When monoclinic ordered GeSe<sub>0.5</sub>S<sub>0.5</sub> (space group P2<sub>1</sub>/m) is calculated with r2SCAN+D4, the ΔE<sub>f</sub> is -0.2 eV per atom.
When Ir₆BiY₁₇O₃₆ (space group P1) is calculated with r2SCANh, the magnetic moment is 0.0 μB per atom.
We ran r²SCAN on KLuMgSe3 (space group Cmcm) and found that its crystallographic density D<sub>x</sub> is 4.69 g/cm3, its formation energy ΔE<sub>cp</sub> relative to the most competing phases is 57 meV atom⁻¹ and its atomization energy per atom is 4.17 eV per atom.
We ran r²SCAN on a neutral Ti monovacancy in tetragonal Ti<sub>3</sub>Ge<sub>2</sub> (space group P4/mbm) and found that its vacancy-induced change in total magnetic moment is 3.23 Bohr magnetons.
We ran HSE06 on hexagonal BaCa<sub>2</sub>Ga<sub>6</sub>O<sub>12</sub> (space group P-6) and found that its atomic volume is 11 Å^3/atom.
We ran HSE06 on SnWO4 (space group Pnna) and found that its calculated E<sub>g</sub>^dir is 1.95 eV. In the lab, SnWO4 (β, P213) shows a band gap of 2.7 eV (approximate).
When tetragonal Y<sub>7</sub>Pd<sub>40</sub>PtSn<sub>8</sub> (space group I4/mmm) (nonmagnetic calculation) is calculated with r²SCAN, the ΔE<sub>f</sub> is -0.6 eV per atom.
When the monoclinic Ga<sub>7</sub>BSe<sub>20</sub>(010) surface (space group Cm) is calculated with r2SCAN+rVV10 (remark: perhaps lowered by a distortion), the surface energy is 0.5 J m⁻².
We ran r²SCAN on the monoclinic Sc<sub>2</sub>GeO<sub>5</sub>(11-1) surface (space group C2/c) and found that its surface energy is 1.1 J m⁻².
When Pa3Sb4 (space group I-43d) is calculated with the free ion's multiplets, the effective magnetic moment of the free f ion at 300 K is 2.5 Bohr magnetons.
When tetragonal copper cadmium germanium selenide is calculated with r2SCAN+rVV10, the atomic volume is 23 Å^3/atom.
We ran the study of adsorption in BEEF-vdW (on RPBE's structures) on the L12 triiron aluminide(111) surface and found that its BEEF-vdW ensemble uncertainty in the O adsorption energy is 0.21 eV.
When triclinic PdHg<sub>8</sub>As<sub>15</sub> (space group P1) is calculated with r2SCAN+rVV10, the shear modulus of elasticity is 9 GPa and the tensile modulus is 25 GPa.
When MnP-type cobalt monophosphide is calculated with r²SCAN, the ΔE<sub>f</sub> is -0.5 eV per atom. Experimentally, CoP (Pnma) has a formation enthalpy of -0.6509 eV/atom (298 K, relative to white phosphorus).
We ran r²SCAN on orthorhombic Ba<sub>2</sub>Sb<sub>2</sub>O<sub>7</sub> (space group Imma) and found that its static dielectric constant κ is 15.
We ran PBEsol on monoclinic Hf<sub>3</sub>NiGe<sub>3</sub> (space group C2/m) and found that its bulk modulus is 156 GPa.
When tetragonal GaOsO<sub>4</sub> (space group I4<sub>1</sub>md) is calculated with r²SCAN, the ΔE<sub>f</sub> is -1.5 eV per atom.
When monoclinic Ni<sub>12</sub>Pd<sub>12</sub>Si<sub>24</sub>C (space group Pm) (nonmagnetic calculation) is calculated with r²SCAN, the ΔE<sub>f</sub> is -0.4 eV per atom.
When trigonal TiNb<sub>3</sub>Sn<sub>2</sub>C<sub>2</sub> (space group P3m1) is calculated with r²SCAN, the shear modulus of elasticity is 81 GPa and the tensile modulus is 206 GPa.
When rhombohedral Pd<sub>3</sub>S<sub>2</sub> (space group R32) is calculated with r²SCAN, the crystallographic density D<sub>x</sub> is 7.41 g/cm3, the formation energy ΔE<sub>cp</sub> relative to the most competing phases is 114 meV atom⁻¹, the atomization energy per atom is 3.92 eV per atom and the DOS at E<sub>F</sub> is 0.36 per eV per atom.
We ran RPA, on RPBE's structures on the (110) surface of ZrNb2 (space group I4/mmm) (sites: 1) and found that its adsorption energy ΔE<sub>ads</sub> of H at the random-phase approximation (RPA) level is -0.98 eV.
When orthorhombic CaAuCd (space group Pnma) is calculated with r²SCAN, the bulk modulus is 61 GPa.
We ran r²SCAN on La2MgMnO6 (space group R-3) and found that its atomic volume is 12 Å^3/atom.
We ran r²SCAN on LaHgGa (space group P63mc) and found that its calculated band gap E<sub>g</sub> is 0.0 eV.
When monoclinic HfVO<sub>4</sub> (space group C2/m) is calculated with r2SCAN+U (remark: the magnetic order is undecided), the magnetic moment is 0.2 μB per atom.
When alpha-zinc sulfate is calculated with HSE06, the calculated band gap E<sub>g</sub> is 6.2 eV.
When the (001) surface of CdAlSbS (space group I212121) (slab: large) is calculated with the study of adsorption in HSE06 (starting from r2SCAN's structures), the E<sub>ad</sub> of H using HSE06 is 0.67 eV.
When K3Tl(TeO3)2 (space group P-3) is calculated with r²SCAN, the crystallographic density D<sub>x</sub> is 4.55 g/cm3, the formation energy ΔE<sub>cp</sub> relative to the most competing phases is 24 meV atom⁻¹ and the atomization energy per atom is 3.64 eV per atom.
When monoclinic Cs<sub>2</sub>Mg<sub>2</sub>Te<sub>3</sub> (space group C2/m) is calculated with G0W0 with spin-orbit coupling, the calculated band gap E<sub>g</sub> is 3.3 eV.
We ran r²SCAN on hexagonal AcPt<sub>3</sub> (space group P6<sub>3</sub>/mmc) and found that its ΔE<sub>f</sub> is -1.0 eV per atom.
When La3ScO6 (space group Ia-3) is calculated with r²SCAN, the bulk modulus is 124 GPa.
When the (001) surface of Ba2VO4 (space group P21/c) is calculated with r²SCAN, the surface energy is 0.6 J m⁻².